Calculated properties

Within HSE06, bismuth at the titanium position in rhombohedral barium titanate is found to have a distance from the Bi atom to its nearest neighbour, O (charge +1) of 2.05 Å, a displacement of the Bi atom from the lattice site (charge +1) of 0.17 Å, a distance from the Bi atom to its nearest neighbour, O (charge -1) of 2.22 Å and a displacement of the Bi atom from the lattice site (charge -1) of 0.13 Å. Within r2SCAN, bismuth at the aluminum position in magnesium aluminate spinel (Fd-3m) is found to have a distance from the Bi atom to its nearest neighbour, O (charge +2) of 2.07 Å, a displacement of the Bi atom from the lattice site (charge +2) of 0.00 Å, a distance from the Bi atom to its nearest neighbour, O (charge -2) of 2.31 Å, a displacement of the Bi atom from the lattice site (charge -2) of 0.01 Å, a distance from the Bi atom to its nearest neighbour, O (charge -3) of 2.42 Å and a displacement of the Bi atom from the lattice site (charge -3) of 0.01 Å.